Calculated properties

the reaction Ti(CH3CH(CH3)O)4(NH2)* + H* → Ti(CH3CH(CH3)O)3(NH2)* + CH3CH(CH3)OH* on N/Ti-terminated TiN(100) / rev-vdW-DF2 (remark: this method puts whole depositions too far uphill) / reaction energy E_rxn, non-interacting separate adsorbates: 0.32 eV
SiCl3F adsorbed on the Si-terminated NbSi2(10-12) surface / detailed balance with unit sticking on rev-vdW-DF2 (remark: this method missed its lab check on binding energies) / lg(k_des/s⁻¹) at T = 200 °C: 12.5 / lg(k_des/s⁻¹) at T = 300 °C: 13.1 / lg(k_des/s⁻¹) at T = 400 °C: 13.4
the aqueous cleavage of the Si-C bond of Si(OSiH3)3-CH3 (a cluster model of a low-k organosilicate) by water (helped by NH3), 3 further explicit waters, etchant at 1 mol/L, associative path / B3LYP-D4/C-PCM (remark: this method missed its lab check) / ΔG at 25 °C from the lower to the upper of the two points defining the ωB97M-V barrier: 190.1 kJ/mol
α-quartz silicon dioxide, zinc interstitial / G0W0@r2SCAN + r2SCAN relaxation energies (remark: a lower state may be missing; an unsure finite-size correction; a charge may not be stable; the host's gap may be too narrow; not converged with the cell's size; not checked against measurements) / transition level ε(2+/+) measured from the VBM: 5.86 eV
zinc-blende SiGe (space group F-43m), interstitial Fe, an ordered alloy, charge 0, spin 1, about Td symmetry, nucleus: Fe with 4 Si at 2.41 to 2.42 Å and 6 Ge at 2.80 to 2.81 Å, part of the defect and with the most spin / PBEsol on HSE06 geometries / N↑ − N↓ in the atom's Voronoi cell: 1.956 electrons
β-gallium(III) oxide (space group C2/m, no. 12), arsenic substitutional on gallium, octahedral Ga position, charge q = 0, defect density 1e20 cm⁻³, isotropic average / PBEsol (partly with r2SCAN force constants) + T-matrix and Boltzmann transport (remark: the same calculation in r2SCAN missed its lab check) / lattice thermal conductivity κL at 300 K for a boundary mean free path of 20 nm: 5.33 W/mK / lattice thermal conductivity κL at 300 K for a boundary mean free path of 100 nm: 8.49 W/mK / lattice thermal conductivity κL at 300 K for a boundary mean free path of 1000 nm: 12.8 W/mK
surface reaction CH3NHC_ads → CH3NC_ads + H_ads on single-crystal Ir(111) / rev-vdW-DF2 (remark: not checked against measurements) / reaction energy E_rxn, non-interacting separate adsorbates: 0.41 eV
bare RuAl(110), Br atom (bonded to 2 Ru of the surface) of adsorbed atomic Br, coverage 1.00 per nm² / PBEsol ΔSCF on r2SCAN+rVV10 geometries (remark: not checked against measurements) / Br 3d5/2 binding energy shift relative to Br bonded to H in gas-phase HBr (work function of the adsorbate-free surface added): -3.58 eV
Si3N4 in the amorphous state, reaction Si-N + HCl → Si-Cl + H-N of one molecule with one Si-N bond, one bond chosen for a low-lying TS, d(Si–N) = 1.74 Å, ∠Si–N–Si = 91° and 124° from this bond, 4 N on the attacked Si, 3 Si on the leaving N / PBE0-D3(BJ) on r2SCAN+rVV10 geometries (remark: a learned potential made the glass; the molecule falls apart with no barrier; the attacked bond doesn't fully break) / calculated Γ-point band gap of the product supercell: 5.14 eV
clean (111)B surface of GaAs with 2×2 reconstruction, reaction GaCH3(g) → GaCH3* (adsorption of a growth species), surface supercell of 1.66 nm² / ωB97M-V//r2SCAN+rVV10 (remark: not checked against measurements; a bond of the slab itself opens) / adsorption energy E(surface + adsorbate) − E(surface) − E(free adsorbate): -1.77 eV
zinc blende indium(III) phosphide (space group F-43m, no. 216), nitrogen substitutional on phosphorus, neutral charge state / r2SCAN + T-matrix and Boltzmann transport (remark: this method missed its lab check) / κph (T = 300 K, n_def = 1 × 10¹⁷ cm⁻³): 64.2 W/mK / lattice component of the thermal conductivity at 300 K with 1 × 10¹⁸ defects per cm³: 63.7 W/mK / lattice thermal conductivity at 300 K for a defect concentration of 1 × 10¹⁹ cm⁻³: 59.7 W/mK / κph (T = 300 K, N_def = 1 × 10²⁰ cm⁻³): 41.3 W/mK / kL (300 K, defect conc. 1e21 cm⁻³): 20.0 W/mK
amorphous InGaZnO4 of low density (5.53 g/cm³), O atom (bonded to 1 In and 3 Zn; 2.75 Å from the defect) at interstitial H (charge -1; as H on metal; nearest metals Zn at 1.6 Å, Zn at 1.7 Å, Zn at 2.9 Å, Zn at 3.1 Å and In at 3.3 Å) / LAK on r2SCAN geometries (remark: such values missed their lab check; a learned potential made the glass; usually not the lowest form at this charge) / ¹⁷O C_Q: 3.47 MHz